First-principles data

* bare TiN(100) versus amorphous SiO2 with 4.1 OH per nm², initial uptake of MoOCl4 after the inhibitor trimethoxy(propyl)silane (100 Pa; a full layer wherever it stays), precursor at 10 Pa: transition-state theory on rev-vdW-DF2//r2SCAN+rVV10 (no better than guessing on published processes) (remark: this method missed its lab check on sticking probabilities; first steps on ideal surfaces, not a film's selectivity; one patch of a glass that a learned potential made; the slab has a lower form; this approach missed its lab check on selectivity; uptake on TiN(100) may be too high) base-10 logarithm of the TiN(100)-to-SiO2 uptake rate ratio at 250 °C 2.3, base-10 logarithm of the TiN(100)-to-SiO2 uptake rate ratio at 400 °C 2.9, base-10 logarithm of the TiN(100)-to-SiO2 uptake rate ratio at 550 °C 3.2